DFT results

1. gaseous HfCl(NMe2)2, name: chlorobis(dimethylamido)hafnium: ωB97M-V//ωB97X-D3(BJ) Hf 5d contribution to the orbital occupied by the extra electron at the optimized anion geometry 48 %, Hf 6s contribution to the orbital occupied by the extra electron at the optimized anion geometry 41 %, excess-electron MO fraction outside the free atoms' occupied AO shells (optimized anion) 6 %, RMS radius of the excess-electron orbital in the relaxed anion 2.3 Å
2. gaseous HfCl3(SMe), name: trichloro(methanethiolato)hafnium: ωB97M-V//ωB97X-D3(BJ) Hf 5d contribution to the orbital occupied by the extra electron at the optimized anion geometry 65 %, Hf 6s contribution to the orbital occupied by the extra electron at the optimized anion geometry 13 %, Cl 3p contribution to the orbital occupied by the extra electron at the optimized anion geometry 9 %, excess-electron MO fraction outside the free atoms' occupied AO shells (optimized anion) 9 %, RMS radius of the excess-electron orbital in the relaxed anion 1.8 Å
3. gaseous HfCl3(NMe2), name: trichloro(dimethylamido)hafnium: ωB97M-V//ωB97X-D3(BJ) Hf 5d contribution to the orbital occupied by the extra electron at the optimized anion geometry 63 %, Hf 6s contribution to the orbital occupied by the extra electron at the optimized anion geometry 19 %, Cl 3p contribution to the orbital occupied by the extra electron at the optimized anion geometry 8 %, excess-electron MO fraction outside the free atoms' occupied AO shells (optimized anion) 8 %, RMS radius of the excess-electron orbital in the relaxed anion 1.8 Å
4. gaseous Hf(MeCp)2Me, name: methylbis(methylcyclopentadienyl)hafnium: ωB97M-V//ωB97X-D3(BJ) Hf 5d contribution to the orbital occupied by the extra electron at the optimized anion geometry 56 %, C 2p contribution to the orbital occupied by the extra electron at the optimized anion geometry 27 %, Hf 6s contribution to the orbital occupied by the extra electron at the optimized anion geometry 12 %, RMS radius of the excess-electron orbital in the relaxed anion 2.2 Å
5. gaseous HfF2Cl2, name: dichlorodifluorohafnium: ωB97M-V//ωB97X-D3(BJ) Hf 5d contribution to the orbital occupied by the extra electron at the optimized anion geometry 55 %, Hf 6s contribution to the orbital occupied by the extra electron at the optimized anion geometry 31 %, Cl 3p contribution to the orbital occupied by the extra electron at the optimized anion geometry 5 %, excess-electron MO fraction outside the free atoms' occupied AO shells (optimized anion) 7 %, RMS radius of the excess-electron orbital in the relaxed anion 1.8 Å
6. gaseous HfCl4, name: hafnium tetrachloride: ωB97M-V//ωB97X-D3(BJ) Hf 5d contribution to the orbital occupied by the extra electron at the optimized anion geometry 60 %, Hf 6s contribution to the orbital occupied by the extra electron at the optimized anion geometry 20 %, Cl 3p contribution to the orbital occupied by the extra electron at the optimized anion geometry 10 %, excess-electron MO fraction outside the free atoms' occupied AO shells (optimized anion) 9 %, RMS radius of the excess-electron orbital in the relaxed anion 1.7 Å
7. gaseous HfCl(OMe)3, name: chlorotrimethoxohafnium: ωB97M-V//ωB97X-D3(BJ) (remark: the ion is at best metastable) Hf 5d contribution to the orbital occupied by the extra electron at the optimized anion geometry 57 %, Hf 6s contribution to the orbital occupied by the extra electron at the optimized anion geometry 34 %, RMS radius of the excess-electron orbital in the relaxed anion 1.9 Å
8. gaseous HfCl3(NH3), name: amminetrichlorohafnium: ωB97M-V//ωB97X-D3(BJ) Hf 5d contribution to the orbital occupied by the extra electron at the optimized anion geometry 55 %, Hf 6s contribution to the orbital occupied by the extra electron at the optimized anion geometry 35 %, excess-electron MO fraction outside the free atoms' occupied AO shells (optimized anion) 6 %, RMS radius of the excess-electron orbital in the relaxed anion 2.1 Å